formula, symmetry, method, remark, mixing energy relative to Ga2PN and Al2PN in the P4/mmm structure [meV per atom]
tetragonal ordered Al0.5Ga1.5PN, I4/mmm, GAM, doubtful: the cell and its end members may not have kept one structure, 21.53
AlGaPN, I-4m2, GAM, doubtful: the cell and its end members may not have kept one structure, 23.6
tetragonal ordered Al1.5Ga0.5PN, I4/mmm, PBEsol, doubtful: the cell and its end members may not have kept one structure, -10.97